DFT results

polar o-phase (Pca21) HfO2 (101) film with 8 layers of metal ions and vacuum on both sides, polar axis c, in-plane lattice relaxed, with areas as cut, with 1 × (OH⁻ added on the positive face and H⁺ added on the negative face) per 36 Å² cell by r2SCAN+rVV10 (remark: the same calculation in HSE06 missed its lab check; sensitive to the arrangement of H; the k-mesh can miss a band edge) -> E_vac − E_VBM(bulk) at the positive polar surface 6.29 eV, bulk-based ionization potential (IP) of the negative polar face 6.28 eV
polar o-phase (Pca21) ZrO2 (010) film with 6 layers of metal ions and vacuum on both sides, bulk P ∥ c, clean slab by HSE06 on r2SCAN+rVV10 geometries (remark: this method missed its lab check; the k-mesh can miss a band edge) -> IE from the bulk valence band edge (two-face mean) 8.41 eV